Calculated properties

crystal; system; functional; remark; position of the 0/-1 level above the valence-band top of orthorhombic HfO2 [eV]; (0/-1) transition level below the conduction band minimum of orthorhombic HfO2 [eV]; thermodynamic transition level ε(0/-1) relative to the valence band maximum of amorphous SiO2 [eV]; depth of the (0/-1) defect level below the conduction band edge of amorphous SiO2 [eV]
O atom in an interstitial position near the boundary between orthorhombic HfO2(100) and amorphous SiO2; on the a-SiO2 side, 1.2 Å from interface 1, bonds: 2 O at charge +2, 1 Hf and 1 Si at charge -2; HSE06; "one site in one model; a metastable level; this method missed its lab check"; 2.74; 3.29; 3.28; 4.20